Simulation summary

aqueous cleavage of the Si-N bond of Si(OSi(OH)3)(OH)2-NHSiH3 (a cluster model of nitride with silica on it) by two HF, 3 extra explicit H2O, [preassociated etchant] = 1 M, associative mechanism; r2SCAN-D4/SMD//B3LYP-D4 (remark: this method missed its lab check); Gibbs free energy of association of the separated reactants into the reactant complex at 25 °C 7.8 kJ mol⁻¹; ΔG_TS1 referenced to the separate reactants (Si–F bond making and H transfer, T = 25 °C) 26.1 kJ mol⁻¹; Gibbs energy of the addition intermediate at 25 °C measured from the isolated reactants -19.7 kJ mol⁻¹; Gibbs free energy change ΔG on going from the separated reactants to the second TS (Si–N scission) at 25 °C -15.7 kJ mol⁻¹; ΔG_PC relative to isolated reactants (T = 25 °C) -62.4 kJ mol⁻¹
reaction SiF3-OSiH3 + CH3COOH (aq, Si-O cleavage, SiO2 cluster model), explicit solvation by 3 further H2O, 1 mol dm⁻³ etchant, by an associative mechanism; ωB97M-V/SMD//B3LYP-D4 (remark: this method missed its lab check); Gibbs free energy of association of the separated reactants into the reactant complex at 25 °C 23.2 kJ mol⁻¹; ΔG_TS1 relative to the sum of the isolated reactants (Si–O bond making, T = 25 °C) 36.5 kJ mol⁻¹; G(first intermediate, adduct) − G(separated reactants) at 25 °C 15.7 kJ mol⁻¹; Gibbs energy at 25 °C of the second transition state, where the silicon–oxygen bond forms, referenced to infinitely separated reactants 27.9 kJ mol⁻¹; second-intermediate free energy referenced to the free reactants (adduct, 25 °C) 11.9 kJ mol⁻¹; ΔG(TS3, 2 H transfers) vs. separated reactants at 25 °C 35.8 kJ mol⁻¹
the aqueous cleavage of the Zr-O bond of Zr(OH)3-OZr(OH)3 (a cluster model of ZrO2) by water, 1 further explicit water, in pure water, hydrolysis; ωB97M-V/SMD//B3LYP-D4 (remark: this method missed its lab check; includes the metal's uptake of water; the metal may hold too few waters; forms with a further bridge, which can be much lower, were left out); Gibbs free energy of association of the separated reactants into the reactant complex at 25 °C -30.7 kJ mol⁻¹; Gibbs free energy of activation for Zr–O bond cleavage at 25 °C relative to the separated reactants 19.3 kJ mol⁻¹; ΔG_PC relative to isolated reactants (T = 25 °C) 17.6 kJ mol⁻¹
the aqueous cleavage of the Hf-O bond of Hf(OSiH3)2(OH)-OSiH3 (a cluster model of a silicate of Hf) by H3PO4, 3 further explicit waters, etchant at 1 mol/L, a path on which the metal first binds the new group; PBE0-D3(BJ)/SMD//B3LYP-D4 (remark: this method missed its lab check; includes the metal's uptake of water; the metal may hold too few waters; forms with a further bridge, which can be much lower, were left out); Gibbs free energy of association of the separated reactants into the reactant complex at 25 °C -52.9 kJ mol⁻¹; ΔG_TS1 relative to the sum of the isolated reactants (Hf–O bond making, T = 25 °C) -7.6 kJ mol⁻¹; G_rel of the 1st intermediate (intact bond, new metal-bound group other than H2O, T = 25 °C, referenced to separated reactants) -77.8 kJ mol⁻¹; Gibbs free energy of TS2 (2 H transfers) relative to the separated reactants at 25 °C -56.0 kJ mol⁻¹; Gibbs free energy of the second intermediate (bond intact, new non-water ligand on the metal) relative to the separated reactants at 25 °C -60.0 kJ mol⁻¹; TS3 free energy vs. free reactants (Hf-O bond rupture, 25 °C) -16.4 kJ mol⁻¹